Simulation summary

Ho₂Fe₃Al in R3̄m
functional: r2SCAN+DMFT at 600 K with a fixed double counting, paramagnetic, with an assumed rate for phonons
electrical resistivity at 600 K from dynamical mean-field theory: 113 μΩ-cm